the reaction ZrCl4* + Al* → ZrCl3* + AlCl* on Al-terminated D023-ZrAl3(110) was studied in rev-vdW-DF2 (remark: the saddle is only one stage's, and another may be higher; the barrier may be too low, as DFT didn't follow the whole path; DFT didn't follow the whole path), where its Zr-Cl distance in the transition state (breaking bond) equals 3.28 Å, its Cl-Al distance in the transition state (forming bond) equals 2.17 Å, its magnitude of the transition state's imaginary frequency (rigid slab) equals 81 cm-1, its net Bader charge on the adsorbate in the transition state equals -1.36 e and its zero-point correction to the forward barrier equals 0.00 eV.